Simulation summary

Crystal; System; Theory; Remark; Segregation energy at the most favourable site relative to the corresponding bulk TiSi₂ site, negative if bound [eV]
B on the Si sublattice at the (131) twin in C54 TiSi₂; 1.37 solute atoms nm⁻², cell setting with a shortest and c longest; r2SCAN; not checked against measurements; -1.08